crystal  space group  system  theory  directional harmonic mean hole mass ⟨1/m$_h$*⟩⁻¹ [m_e]  energy difference ΔE with respect to the unstrained lattice [meV per atom]  ⟨σ$_∥$⟩ (tension positive) [GPa]
rock salt SrTe  Fm-3m  +1.5% biaxial strain in the (001) plane  SCAN  0.389  4.450  1.238